Q: What does r2SCAN give for orthorhombic PdS2 (Pbca)?
A: The e-ph coupling parameter for 0.1 excess electrons per atom using the r²SCAN functional is 0.50, the α²F-weighted log-average phonon energy from r2SCAN with 0.1 excess electrons per atom is 18.8 meV, the superconducting T$_c$ from an anisotropic r2SCAN calculation with 0.1 extra electrons/atom is 2.4 K and the r2SCAN-calculated critical temperature for superconductivity at an electron doping level of 0.1 per atom is 2.2 K.